DFT results

CrMoP2 (P-6m2) (ordered P-6m2 structure with 19% unlike-atom pairs) was studied in PET-OMat-S (machine-learned potential), where its energy relative to the P-6m2 order with 12% unlike pairs equals -2.786 meV/atom.